Formula  Symmetry  Method  Volume [Å³/atom]
Zr2IrGa3  R-3m, No. 166  PET-OMat-S (machine-learned potential)  17.1